Computed values

## Nb2RuCo3 intermetallic [R-3m, rhombohedral]
GGA-PBEsol results
DOS within ~0.2 eV of EF: 1.498 states/eV per atom

## KPbTa2O6 (potassium lead tantalum oxide) [Fm-3m, cubic], +1% uniaxial strain along [110]
r²SCAN results
DOS within ~0.2 eV of EF: 0.241 states/eV per atom
strain energy: 0.834 meV per atom
tension-positive uniaxial stress: 2.146 GPa

## gold [R-3m, rhombohedral]
WC results
DOS within ~0.2 eV of EF: 0.296 states/eV per atom
⟨vF⟩: 12.64 10⁵ m/s

## Y2Cr2C3 (yttrium chromium carbide) [C2/m, monoclinic], -2% biaxial strain in the (001) plane
HSE results
DOS within ~0.2 eV of EF: 0.385 states/eV per atom
strain energy: 10.36 meV per atom
mean in-plane stress σ∥ (positive = tensile): -6.258 GPa